compound & space group & system & functional & remark & result \\
\hline
Y3Au2Ge4 & C2/m & (110) surface, 8.0 Å film & DFT-LDA & doubtful: it includes the strain energy of another functional's geometry & γ$_{surf}$ 1.12 J m⁻² \\
In$_{2}$AlCu$_{3}$Y$_{3}$ & Amm2, orthorhombic & - & optB88-vdW & doubtful: it includes the strain energy of another functional's geometry & formation energy from the elements -0.46 eV per atom \\
In$_{6}$ZnP$_{5}$As$_{2}$ & C2, monoclinic & middle dopant pair & GGA-PBEsol & - & E(pair) − E(isolated defects) 0.077 eV \\
(10$\bar{1}$1) Sm$_{2}$O$_{2}$S surface & P$\bar{3}$m1, trigonal & 5.9 Å thick layer & GGA-PBEsol & - & vacuum work function 2.32 eV \\
(110) HfFe$_{2}$F$_{8}$ surface & I$\bar{4}$2m, tetragonal & 7.0 Å thick layer & r2SCAN meta-GGA & - & largest local spin magnetic moment μ$_{spin}$ 3.536 Bohr magnetons \\
CdCs$_{2}$GeS$_{4}$ & I$\bar{4}$, tetragonal & - & DSH & - & calculated band gap 4.06 eV \\
PtAu2 & I4/mmm & - & GGA-PBEsol & - & density of states N(E) averaged over approximately E$_{F}$ ± 0.4 eV 0.486 states/eV per atom \\
(010) CuAg$_{5}$ surface & Amm2, orthorhombic & 5.6 Å thick layer & r2SCAN meta-GGA & - & average nearest-neighbor distance 2.648 angstrom; extent of the slab's atomic coordinates along the surface normal 4.504 angstrom; minimum atomic pair distance r$_{min}$ 2.435 angstrom \\
RuWNbTi & Pmmm, orthorhombic & neutral antisite Nb on the Ru sublattice (Nb$_\text{Ru}$), 32-site supercell, all Δμ = 0 relative to the elemental phases & r2SCAN meta-GGA & - & E$_{f}$ 1.42 eV \\
(101) ZnAg$_{4}$Sc$_{5}$ surface & P4/mmm, tetragonal & 13.2 Å thick layer & GGA-PBEsol & - & vacuum work function 3.57 eV \\
Sn$_{3}$Hf$_{2}$S$_{4}$Se$_{6}$ & P3m1, trigonal & neutral interstitial Sn (Sn$_\text{i}$), 45-site supercell, all Δμ = 0 relative to the elemental phases & r2SCAN+D3(BJ) & - & E$_{f}$ 1.04 eV \\
NiPt$_{5}$Fe$_{4}$ & P4/mmm, tetragonal & Zn dopant on a Fe site (Zn$_\text{Fe}$) (site 2 of 2), doped with 25% zinc & GGA-PBEsol & - & length of lattice vector a 2.717 angstrom; unit-cell parameter c 18.17 angstrom; doped-site bond distance d$_{avg}$, averaged over the 12 nearest neighbours 2.686 angstrom; atomic volume change ΔΩ/Ω$_{0}$ 0.892 % \\
VCs$_{2}$F$_{4}$ & I4/mmm, tetragonal & Cl dopant on a F site (Cl$_\text{F}$) (next to 1 V), sublattice concentration 1/20 & TASK & not the ground state & cell spin magnetic moment 15.01 Bohr magnetons; largest local spin magnetic moment μ$_{spin}$ 2.788 Bohr magnetons \\
BaSeP2O8 & C2/m & - & optB88-vdW & doubtful & hole conductivity effective mass (directional harmonic mean) 2.666 m_0 \\
(11$\bar{2}$0) Sc$_{2}$BaS$_{3}$ surface & P$\bar{3}$m1, trigonal & 5.7 Å thick layer & HSE06 hybrid DFT & - & density of states N(E) averaged over approximately E$_{F}$ ± 0.2 eV 0.353 states/eV per atom \\
MgCN2 & Pnma & S substituting for N (site 2 of 2), 1 in 16 & GGA-PBEsol & - & cell spin magnetic moment 1 Bohr magnetons; largest local spin magnetic moment μ$_{spin}$ 0.152 Bohr magnetons \\
Bi$_{3}$Hf$_{2}$Cu & P$\bar{4}$m2, tetragonal & Pd dopant on a Cu site (Pd$_\text{Cu}$), sublattice concentration 1/4 & r2SCAN meta-GGA & - & density of states N(E) averaged over approximately E$_{F}$ ± 0.4 eV 0.524 states/eV per atom \\
Al$_{3}$GaIn$_{2}$As$_{6}$ & P3m1, trigonal & neutral vacancy on the Al sublattice (V$_\text{Al}$) (site 1 of 3), supercell size: 36 atoms & r2SCAN meta-GGA & doubtful & cell spin magnetic moment 0.333 Bohr magnetons; largest local spin magnetic moment μ$_{spin}$ 0.033 Bohr magnetons \\
(110) Co$_{4}$RuZr$_{5}$ surface & P4/mmm, tetragonal & 9.0 Å thick layer & HSE06 hybrid DFT & - & density of states N(E) averaged over approximately E$_{F}$ ± 0.2 eV 0.514 states/eV per atom; spin polarization around the Fermi energy 7.14 %; largest local spin magnetic moment μ$_{spin}$ 1.762 Bohr magnetons \\
AlGaNbTi & Pmmm, orthorhombic & - & GGA-PBEsol & - & density of states N(E) averaged over approximately E$_{F}$ ± 0.4 eV 0.558 states/eV per atom \\
MoTiC & R3m, rhombohedral & Cr dopant on a Mo site (Cr$_\text{Mo}$) (site 2 of 2), sublattice concentration 1/8 & HSE06 hybrid DFT & - & density of states N(E) averaged over approximately E$_{F}$ ± 0.4 eV 0.486 states/eV per atom \\
Al$_{2}$MnFe & P4/mmm, tetragonal & Ni dopant on a Fe site (Ni$_\text{Fe}$), sublattice concentration 1/8 & r2SCAN meta-GGA & doubtful: the cells may be in different spin or electronic states, so their differences needn't come from the stated change & density of states N(E) averaged over approximately E$_{F}$ ± 0.4 eV 0.513 states/eV per atom; spin polarization around the Fermi energy -37.25 %; cell spin magnetic moment 23.53 Bohr magnetons; largest local spin magnetic moment μ$_{spin}$ 3.229 Bohr magnetons \\
PtRu$_{2}$Sc$_{3}$ & - & (101)-oriented film, parent-cubic {310} orientation, thickness of about 12 Å, with replacement of the outermost ruthenium by cobalt & HSE06 hybrid DFT & doubtful: the result may owe much to the strain of another method's geometry & vacuum work function 3.34 eV \\
(10$\bar{1}$0) Bi$_{2}$AuSb surface & R$\bar{3}$m, rhombohedral & 5.0 Å thick layer & HISS & - & vacuum work function 3.98 eV \\